Calculated properties

Compound; Space group; Method; Result
GaMn4Ti; C2/m; r2SCAN; "slope of ln(magnetic moment) vs. ln(volume) 0.79; inverse volume compressibility 87.0 GPa"
Ga4PtRh3La2; P-4m2; r2SCAN; "EFG V_zz (La) 1.59 ×10²¹ V/m²; EFG asymmetry parameter η at the La site 0.88; La quadrupolar coupling magnitude 7.94 MHz; max. NQR freq. (La) 1.56 MHz"
SnInMg6; P-6m2; r2SCAN; "shear modulus μ 17.0 GPa; Young's modulus of elasticity 45.5 GPa; Poisson's ratio ν 0.34; density 3.55 g/cm3; inverse volume compressibility 46.1 GPa; universal anisotropy index (5G_V/G_R + K_V/K_R − 6) 0.25"
PuCe3Rb4S8; R-3m; r2SCAN+rVV10; "energy separation to the next valence band of the same spin 0.00 eV; energy separation between the spin-up and spin-down valence-band maxima 2.11 eV"
Mo3K2As4O20; C2/c; r2SCAN shifted to the HSE06 gap; "direct absorption onset at α = 1 μm⁻¹ 4.47 eV; theoretical optical absorption onset relative to E_g 0.14 eV; direct absorption onset at α = 10 μm⁻¹ 5.25 eV; direct absorption coefficient at 589 nm 0.00 per μm; photovoltaic efficiency limit of a 0.5 μm film from direct optical transitions 0.0 %"
C6H11NO4; C2; r2SCAN+rVV10; "elastic stiffness C44 7.4 GPa; elastic stiffness C55 16.2 GPa; elastic stiffness C66 9.5 GPa; elastic stiffness C15 10.8 GPa; elastic stiffness C25 -0.1 GPa; elastic stiffness C35 11.6 GPa"
TiLaSi2O7; C2; r2SCAN+U; formation energy per atom -3.34 eV/atom
GaSrTeO5; C2/c; r2SCAN; "real part of the dielectric constant at a wavelength of 633 nm 3.1; Im(ε) at 633 nm 0.10"
Ni4Y2GeP3; P-4m2; r2SCAN; "free-carrier plasma energy without interband screening 3.81 eV; smallest principal Drude plasma energy ħω_p 2.89 eV; lowest plasmon excitation energy 18.46 eV; solar absorptivity of the opaque material 47 %; luminous transmittance of a 10 nm thick film 28 %; hyperbolic window width 0.00 eV"
La3Ni2Ga3; P-62m; r2SCAN; "hyperbolic window width 0.00 eV; mean imaginary part of the interband dielectric function from 800 to 2500 nm 49"
MoBiO4F; P21/c; r2SCAN shifted to the HSE06 gap+SOC; "589 nm refractive index for polarization 31° off the c-axis 2.19; refractive index n_b at 589 nm 2.26; real part of the refractive index at 589 nm with the electric field 55° off the a axis 2.28"
CuBaO2Br; Cmcm; r2SCAN; "density of states effective mass for electrons 7.2 m0; effective density of states in the conduction band at room temperature 4.8e+20 cm⁻³; energy separation between the two lowest conduction bands 0.00 eV; m_h* 2.0 m0; hole density-of-states effective mass 2.2 m0; 300 K effective density of valence-band states N_V 8.4e+19 cm⁻³"